First-principles data

PBE+U gives orthorhombic VNbO4 (space group Pmma) (alternating spin-up and spin-down (010) planes) a largest local spin magnetic moment μ_spin of 1.536 μ_B.

PBE+U predicts that a sheet of Cr4S3OBr4 (+1% biaxial strain in its plane) (remark: doubtful) has an ionization potential (IP) of 6.42 eV.

PBE0@PBE predicts that a sheet of In2SeS (+2% uniaxial strain in its plane, at right angles to a shortest lattice vector) has an ionization potential (IP) of 6.95 eV.

PW91 gives SnO2 (space group P42/nmc) a computed lowest direct band-gap energy E_dir of 1.291 eV. Measurements on SnO2 (P42/mnm) find a band gap of 3.6 eV (bulk).